Simulation summary

We ran HSE06 + spin-orbit coupling on an InAs/In<sub>0.5625</sub>Al<sub>0.4375</sub>As<sub>0.5625</sub>Sb<sub>0.4375</sub> heterostructure grown on GaSb(001) and found that its conduction band lineup (In<sub>0.5625</sub>Al<sub>0.4375</sub>As<sub>0.5625</sub>Sb<sub>0.4375</sub> measured from InAs) is 0.757 eV, its valence band lineup (InAs measured from In<sub>0.5625</sub>Al<sub>0.4375</sub>As<sub>0.5625</sub>Sb<sub>0.4375</sub>) is -0.123 eV, its theoretical E<sub>g</sub>(InAs) is 0.263 eV and its theoretical E<sub>g</sub>(In<sub>0.5625</sub>Al<sub>0.4375</sub>As<sub>0.5625</sub>Sb<sub>0.4375</sub>) is 0.896 eV.
When a GaAs<sub>0.125</sub>Sb<sub>0.875</sub>/CdSe heterostructure grown on InAs(110) is calculated with HSE06 + spin-orbit coupling (remark: this method failed a lab check: barrier for electrons), the conduction band lineup (CdSe measured from GaAs<sub>0.125</sub>Sb<sub>0.875</sub>) is -0.493 eV.
We ran a dielectric-dependent hybrid + spin-orbit coupling on a Ba<sub>0.5</sub>Pb<sub>0.5</sub>ZrO<sub>3</sub>/SrSnO<sub>3</sub> heterostructure grown on BaSnO<sub>3</sub>(001) (remark: this method failed a lab check: barrier for electrons) and found that its conduction band lineup (SrSnO<sub>3</sub> measured from Ba<sub>0.5</sub>Pb<sub>0.5</sub>ZrO<sub>3</sub>) is -1.479 eV.
When a GaAs/Al<sub>0.9375</sub>Ga<sub>0.0625</sub>As<sub>0.625</sub>P<sub>0.375</sub> heterostructure grown on GaAs(001) is calculated with HSE06 + spin-orbit coupling, the conduction band lineup (Al<sub>0.9375</sub>Ga<sub>0.0625</sub>As<sub>0.625</sub>P<sub>0.375</sub> measured from GaAs) is -0.044 eV, the valence band lineup (GaAs measured from Al<sub>0.9375</sub>Ga<sub>0.0625</sub>As<sub>0.625</sub>P<sub>0.375</sub>) is 0.667 eV, the theoretical E<sub>g</sub>(GaAs) is 1.304 eV and the theoretical E<sub>g</sub>(Al<sub>0.9375</sub>Ga<sub>0.0625</sub>As<sub>0.625</sub>P<sub>0.375</sub>) is 1.927 eV.
We ran a dielectric-dependent hybrid + spin-orbit coupling on a PbHf<sub>0.5</sub>Sn<sub>0.5</sub>O<sub>3</sub>/Sr<sub>0.5</sub>Pb<sub>0.5</sub>HfO<sub>3</sub> heterostructure grown on BaTiO<sub>3</sub>(001) (remark: this method failed a lab check: barrier for electrons) and found that its conduction band lineup (Sr<sub>0.5</sub>Pb<sub>0.5</sub>HfO<sub>3</sub> measured from PbHf<sub>0.5</sub>Sn<sub>0.5</sub>O<sub>3</sub>) is 0.771 eV.
We ran HSE06 + spin-orbit coupling on a Hg<sub>0.125</sub>Cd<sub>0.875</sub>Se/Hg<sub>0.1875</sub>Zn<sub>0.8125</sub>Se<sub>0.8125</sub>Te<sub>0.1875</sub> heterostructure grown on Hg<sub>0.1875</sub>Mg<sub>0.8125</sub>Se(001) and found that its conduction band lineup (Hg<sub>0.1875</sub>Zn<sub>0.8125</sub>Se<sub>0.8125</sub>Te<sub>0.1875</sub> measured from Hg<sub>0.125</sub>Cd<sub>0.875</sub>Se) is 0.467 eV, its valence band lineup (Hg<sub>0.125</sub>Cd<sub>0.875</sub>Se measured from Hg<sub>0.1875</sub>Zn<sub>0.8125</sub>Se<sub>0.8125</sub>Te<sub>0.1875</sub>) is -0.224 eV, its theoretical E<sub>g</sub>(Hg<sub>0.125</sub>Cd<sub>0.875</sub>Se) is 1.097 eV and its theoretical E<sub>g</sub>(Hg<sub>0.1875</sub>Zn<sub>0.8125</sub>Se<sub>0.8125</sub>Te<sub>0.1875</sub>) is 1.340 eV.
When a GaSb/Zn<sub>0.6875</sub>Mg<sub>0.3125</sub>Te heterostructure grown on GaSb(110) is calculated with HSE06 + spin-orbit coupling (remark: this method failed a lab check: barrier for electrons), the conduction band lineup (Zn<sub>0.6875</sub>Mg<sub>0.3125</sub>Te measured from GaSb) is 0.656 eV.
When an In<sub>0.1875</sub>Ga<sub>0.8125</sub>P<sub>0.8125</sub>Sb<sub>0.1875</sub>/AlP<sub>0.8125</sub>Sb<sub>0.1875</sub> heterostructure grown on GaAs(001) is calculated with HSE06 + spin-orbit coupling, the conduction band lineup (AlP<sub>0.8125</sub>Sb<sub>0.1875</sub> measured from In<sub>0.1875</sub>Ga<sub>0.8125</sub>P<sub>0.8125</sub>Sb<sub>0.1875</sub>) is -0.507 eV, the valence band lineup (In<sub>0.1875</sub>Ga<sub>0.8125</sub>P<sub>0.8125</sub>Sb<sub>0.1875</sub> measured from AlP<sub>0.8125</sub>Sb<sub>0.1875</sub>) is 0.344 eV, the theoretical E<sub>g</sub>(In<sub>0.1875</sub>Ga<sub>0.8125</sub>P<sub>0.8125</sub>Sb<sub>0.1875</sub>) is 1.684 eV and the theoretical E<sub>g</sub>(AlP<sub>0.8125</sub>Sb<sub>0.1875</sub>) is 1.522 eV.